Computed values

According to HSE06 + SOC, mobile electrons in potassium metatitanate (Cmcm, No. 63) has a Seebeck coefficient α for a doping density of 1e+18/cm³ at 300 K of -584 μV/K, a Seebeck coefficient α for a doping density of 1e+19/cm³ at 300 K of -387 μV/K, a Seebeck coefficient α for a doping density of 1e+20/cm³ at 300 K of -201 μV/K and a Seebeck coefficient α for a doping density of 1e+21/cm³ at 300 K of -80 μV/K.
According to r2SCAN + SOC, mobile electrons in scandium bromide (R-3, No. 148) has a Seebeck coefficient α for a doping density of 1e+18/cm³ at 300 K of -771 μV/K, a Seebeck coefficient α for a doping density of 1e+19/cm³ at 300 K of -573 μV/K, a Seebeck coefficient α for a doping density of 1e+20/cm³ at 300 K of -375 μV/K and a Seebeck coefficient α for a doping density of 1e+21/cm³ at 300 K of -180 μV/K.
According to HSE06 + SOC, mobile electrons in SbAsO4 (P21/m, No. 11) has a Seebeck coefficient α for a doping density of 1e+18/cm³ at 300 K of -606 μV/K, a Seebeck coefficient α for a doping density of 1e+19/cm³ at 300 K of -409 μV/K, a Seebeck coefficient α for a doping density of 1e+20/cm³ at 300 K of -223 μV/K and a Seebeck coefficient α for a doping density of 1e+21/cm³ at 300 K of -83 μV/K.
According to HSE06 + SOC, holes in Cs3CdCl5 (I4/mcm) (remark: The holes are so heavy that they may hop rather than move in bands, which the calculation assumes) has a Seebeck coefficient α for a doping density of 1e+18/cm³ at 300 K of 761 μV/K, a Seebeck coefficient α for a doping density of 1e+19/cm³ at 300 K of 563 μV/K, a Seebeck coefficient α for a doping density of 1e+20/cm³ at 300 K of 364 μV/K and a Seebeck coefficient α for a doping density of 1e+21/cm³ at 300 K of 160 μV/K.